formula  method  remark  result
dissociation of Mo(NH2)(HF)F3* into Mo(NH2)F3* and HF* on Mo/N-terminated β-Mo2N(001)  rev-vdW-DF2  -  Mo–F distance in the transition state, breaking bond 3.49 Å; magnitude of the imaginary vibrational wavenumber at the saddle point, slab kept rigid 32 cm⁻¹; transition-state net Bader charge of the adsorbate -1.23 e; ZPE difference between transition state and initial state -0.01 eV
Mo(C2H5)F3* → Mo(C2H5)F2* + F* on Mo(110)  rev-vdW-DF2  the saddle has no imaginary mode on a rigid slab  Mo–F distance in the transition state, breaking bond 2.95 Å; transition-state net Bader charge of the adsorbate -1.30 e; ZPE difference between transition state and initial state -0.02 eV
the reaction MoF5* + Si* → MoF4* + SiF* on Si-terminated hexagonal MoSi2(10-11)  rev-vdW-DF2  the surface itself rearranges; further bonds break past the saddle  Mo–F distance in the transition state, breaking bond 2.31 Å; TS F···Si distance (bond formation) 1.77 Å; magnitude of the imaginary vibrational wavenumber at the saddle point, slab kept rigid 27 cm⁻¹; transition-state net Bader charge of the adsorbate -1.53 e; ZPE difference between transition state and initial state -0.02 eV